Computed values

wurtzite gallium nitride (P6₃mc), complex formed by Fe at the Ga position and Sn at the Ga position, total spin moment of 5 μB in the +1 charge state and 4 μB in the 0 charge state, with a metastable structure in the 0 charge state by HSE06 (remark: such values missed their lab check) → luminescence band width at 0 K for capture of a hole by the defect with charge 0 0.46 eV
alpha-alumina, complex formed by La at the Al position and a vacant O site, total spin moment of 0 μB in the +2 charge state and 1 μB in the +1 charge state, with a metastable structure in the +1 charge state by HISS (remark: such values missed their lab check) → FWHM at 0 K of the luminescence from electron capture by a centre of charge +2 0.73 eV, luminescence band width at 0 K for capture of a hole by the defect with charge +1 0.75 eV